Simulation summary

m-ZrO<sub>2</sub>, La<sub>Zr</sub>-N<sub>O</sub> complex; DFT (r2SCAN); relative energy of the most stable configuration found at 4.63 Å separation (q = -2, closest pair set to zero) -0.18 eV; relative energy of the most stable configuration found at 4.94 Å separation (q = -2, closest pair set to zero) -0.25 eV
anatase TiO<sub>2</sub> (space group I4<sub>1</sub>/amd, tetragonal), F<sub>O</sub>-Nb<sub>Ti</sub> complex; DFT (r2SCAN); relative energy of the most stable configuration found at 3.87 Å separation (q = +2, closest pair set to zero) -0.14 eV; relative energy of the most stable configuration found at 4.24 Å separation (q = +2, closest pair set to zero) -0.15 eV; relative energy of the most stable configuration found at 4.27 Å separation (q = +2, closest pair set to zero) -0.15 eV